Simulation summary

rev-vdW-DF2 run on the reaction 2 Ni(EtCp)2(g) + 3 Al(CH3)3(g) → Ni2Al3(s) + 4 cyclo[C(CHCH3)CHCHCHCH](g) + 9/2 C2H4(g) + 13/2 H2(g) (remark: this method missed its lab check, putting depositions too far uphill) finished: electronic reaction energy = 4.31 eV, reaction free energy with each gas at 1 bar (200 °C) = -2.48 eV, reaction free energy with each gas at 1 bar (300 °C) = -3.63 eV, reaction free energy with each gas at 1 bar (400 °C) = -4.78 eV
rev-vdW-DF2 run on reaction 2 CoH(PF3)4(g) + 9 Al(CH3)3(g) + 7/2 H2(g) → Co2Al9(s) + 8 PF3(g) + 18 CH3(g) + 9 CH4(g) (remark: this method missed its lab check, putting depositions too far uphill) finished: electronic reaction energy = 26.69 eV, reaction free energy with each gas at 1 bar (200 °C) = 12.79 eV, reaction free energy with each gas at 1 bar (300 °C) = 10.17 eV, reaction free energy with each gas at 1 bar (400 °C) = 7.62 eV